DFT results

Q: What does PBE0-D3(BJ) on r²SCAN+rVV10 geometries give for the reaction Se-Se + HCl → Se-Cl + H-Se of one molecule with one Se-Se bond in glassy GeSe2 (search over bonds of this kind, lowest result) (remark: the same calculation in r2SCAN+rVV10 missed its lab check on reaction energies; a learned potential made the glass; the attacked bond doesn't fully break)?
A: The ΔE_rxn (vs. free molecule + empty glass, negative = favourable) is 0.17 eV.

Task: estimate the RPBE-D3//r²SCAN+rVV10 result for SiH2(NHtBu)2 adsorbed on bare bixbyite In2O3(111) (associative (non-dissociative) adsorption at 0.56 nm⁻²) (remark: not checked against measurements; at best metastable, as a reacted form is lower in r2SCAN+rVV10).
Answer: E_ads (negative for stable adsorption) -1.45 eV

Q: What does PBEsol give for La,Mo-codoped polar orthorhombic ZrO2 (Pca2₁) with 12.5% La and 6.25% Mo on the cation sites (zero external stress, one Zr26La4Mo2O64 SQS supercell, one domain, index 1 for the long axis and 3 for the polar axis, pointing along P relative to fluorite) (remark: not checked against measurements; uncertain, as one strain is very soft)?
A: The piezoelectric charge constant d33 is -4.3 pm/V, the piezoelectric charge constant d31 is -5.7 pm/V, the piezoelectric charge constant d32 is -0.6 pm/V, the piezoelectric charge constant d15 is -2.6 pm/V and the piezoelectric charge constant d24 is 12.8 pm/V.

Task: estimate the rev-vdW-DF2 result for an ordered monolayer of the phosphonic acid C12H24F3O3P (R-PO(OH)2 → RPO3H* + ½ H2, R = 12,12,12-trifluorododecyl) on clean Ir(111) (3.93 molecules per square nanometre, with 1 in the computational cell) (remark: this kind of calculation missed its lab check).
Answer: monolayer height, measured from the uncoated surface's highest atom to the molecules' highest atom with H omitted 15.0 Å

Task: estimate the r2SCAN result for Vac_Y-mediated Be_Y diffusion in cubic yttrium oxide (#206) (path: the lowest for long-range travel, charge -4) (remark: the pair may not be bound; a rival form or path lies close; not checked against measurements).
Answer: ΔP_min, lowest principal value of the transition-state elastic dipole tensor less the orientational average of the ground-state one (P > 0 for expansion) -4.4 eV, ΔP_2 (ΔP_1 ≤ ΔP_2 ≤ ΔP_3), principal values of the saddle-point elastic dipole minus the orientation-averaged ground-state dipole, positive = expansive 1.1 eV and maximum eigenvalue of the elastic dipole difference P_saddle − ⟨P_gs⟩, with ⟨ ⟩ the average over orientations (positive = expansive) 10.3 eV

Task: estimate the HSE06 on r²SCAN+rVV10 geometries result for wurtzite AlN with 12.5% Ca and 12.5% Sn on the cation sublattice (no applied stress, one quasirandom Al36Ca6Sn6N48 supercell, lowest-energy route found for polarity inversion of 48 f.u., path unconstrained) (remark: not checked against measurements).
Answer: polarisation switching barrier 66.7 meV per formula unit

Task: estimate the RPBE on rescaled r²SCAN geometries result for an additional Br atom in a-WSi2 (in one cell, at the most stable site, with nearby atoms W 2.55, W 2.59, Si 2.86, W 2.96 Å away, without zero-point energy) (remark: not checked against measurements; a site's energy may be too low, if the glass itself settled; a most stable site has a host atom moved to another place, and a lower one may have been missed; a learned potential made the glass).
Answer: absorption energy per atom at the most stable site relative to Br2 gas 1.57 eV

Q: What does rev-vdW-DF2 give for Al diffusion along the coincidence interface of Cu(111) with two sheets of 2H-MoS2 (19:12 surface unit cells, twist angle 6.6°, in-plane strain in MoS2 of -0.2% and -0.2%) (remark: the same calculation in r2SCAN missed its lab check; an idealized interface)?
A: The migration energy of the Al–vacancy pair on Cu sites along [-101] is 1.05 eV and the migration energy of the Al–vacancy pair on Cu sites along [1-21] is 1.05 eV.

Q: What does PBEsol ΔSCF on r²SCAN geometries give for a Zr atom (bonded to 6 O at 2.03 to 2.25 Å and 1 F at 2.09 Å; bonded to the added F; 3.2 Å into the orthorhombic Hf0.5Zr0.5O2 from the electrode's outer plane that the polarization points towards) at interstitial F (2.5 Å into the orthorhombic Hf0.5Zr0.5O2 from the electrode's outer plane that the polarization points towards) in a stack of W(001)/orthorhombic Hf0.5Zr0.5O2/W(001) stack with 6.0 extra O atoms per nm² (remark: atoms' shifts narrowly missed their lab check; one small model of the interface; the stack has a lower, rebuilt form; includes a wider rearrangement of the stack; a final state screened by an electron from the metal, up to 1 eV under the poorly screened one; the oxide's binding energies are probably too high)?
A: The offset of the solid's Fermi-referenced Zr 3d binding energy from the vacuum-referenced Zr 3d ionization energy of gaseous ZrF4 is -9.10 eV.

Task: estimate the RPBE//r²SCAN+rVV10 result for the ligand transfer F* + In(CH3)3 → CH3* + InF(CH3)2, which hands CH3 to a top Al atom (originally bonded to 3 O and 3 F) on fluorinated α-Al2O3(0001) with 15.3×10¹⁴ F/cm² (A = 1.37 nm² per surface cell) (remark: r2SCAN+rVV10 missed its lab check on barriers).
Answer: activation energy from the adsorbed state 1.78 eV, E_TS − E_separated reactants 2.04 eV, transition-state energy relative to the adsorbed products 1.08 eV and E_a,overall (largest rise from any state to a later one, incl. desorption) 2.04 eV

Q: What does ωB97M-V/SMD//B3LYP-D4 give for OH⁻ attack on Si(SiH3)3–Br (molecular model of silicon after a halogen etch) in water with rupture of the Si–Br bond (with 1 more explicit water and 1 M etchant, direct path bypassing any adduct) (remark: this method missed its lab check; rough, as its top isn't a saddle; with so few waters the barrier may be far off)?
A: The electronic part (gas phase) of the Gibbs activation barrier at 25 °C is -86.9 kJ/mol, the continuum solvation contribution to the Gibbs energy of activation at 25 °C is 67.8 kJ/mol, the contribution of the zero-point energy change to the free energy of activation at 25 °C is 6.8 kJ/mol, the thermal correction to ΔH‡ at 25 °C (ZPE not included) is 2.8 kJ/mol and the entropic contribution (−TΔS‡) to the Gibbs free energy of activation at 25 °C is 38.1 kJ/mol.

Task: estimate the harmonic transition-state theory on r²SCAN+rVV10//rev-vdW-DF2 result for the reaction AlH3(N(CH3)3)* → AlH3* + N(CH3)3* on Al-terminated Al3Ta(110) precovered with 7.2 Cl per nm² (1.4 nm² cell) (remark: the same calculation in rev-vdW-DF2 missed its lab check on clean surfaces' barriers; the surface itself rearranges; an adsorbed state may be short-lived; the layer has a lower arrangement that the search missed; may include a further rebuilding of the surface; may be too fast, as any rise to the separated fragments isn't counted; further bonds break past the saddle).
Answer: log10(k_f/s⁻¹) at 200 °C -1.0, log10(k_f/s⁻¹) at 300 °C 1.7 and log10(k_f/s⁻¹) at 400 °C 3.5

Task: estimate the PBEsol on HSE06 geometries result for a sulfur-for-carbon substitution adjacent to a titanium-for-silicon substitution in 4H-silicon carbide (#186) (4H polytype, charge +1, spin 1/2, on the quasi-cubic site of C and the quasi-cubic site of Si, about Cs symmetry, nucleus: Ti with 4 C at 1.97 to 2.40 Å, 1 S at 2.39 Å and 1 Si at 2.64 Å, part of the defect and with the most spin) (remark: not fully relaxed).
Answer: net spin within the atom's Voronoi cell 0.575 electrons

Q: What does TASK on r²SCAN geometries give for AlP:Ge (F-43m, [Ge] = 1.5×10²¹ cm⁻³, 6.25% of the P sublattice) (non-SOC calculation, ordered array of neutral impurities, host at its undoped r2SCAN lattice constants) (remark: not checked against measurements; its carriers are neither clearly free nor bound; the valence band edge is ill-defined)?
A: The calculated mean energy of the in-gap impurity band above the valence band maximum is 0.23 eV, the calculated energy of the in-gap impurity band bottom with respect to the valence band edge is -0.08 eV, the calculated upper limit of the impurity-induced band of gap states above the valence band maximum (VBM) is 0.50 eV, the filling fraction of the dopant-induced band in the gap is 76 %, the Ge-projected weight of the in-gap impurity band is 33 % and the proportion of the impurity-induced gap states on the germanium atom's nearest neighbours is 15 %.

Q: What does r2SCAN give for polar orthorhombic (Pca21) ZrO2 with Sc on 3.12% of the cation sites and H on 1.56% of the anion sites (stress-free, one quasi-random Zr31ScO63H cell, lowest unconstrained path found for polarization reversal in 32 formula units) (remark: not checked against measurements; its saddle is one of uniform reversal)?
A: The polarisation switching barrier is 40.0 meV per formula unit.

Task: estimate the LC-ωPBE-D3(BJ)/SMD//B3LYP-D4 result for the aqueous cleavage of the Ge-H bond of GeH2(SiH3)-H (a cluster model of SiGe) by HF2⁻ with NH4⁺ (3 further explicit waters, etchant at 1 mol/L, its parts already together, direct path with no adduct) (remark: this method missed its lab check).
Answer: Gibbs free energy of association of the separated reactants into the reactant complex at 25 °C 26.4 kJ/mol, free energy barrier measured from the isolated reactants at 25 °C for forming Ge–F and breaking Ge–H with H transfer 135.4 kJ/mol and free energy of the product complex with respect to the isolated reactants at 25 °C 24.9 kJ/mol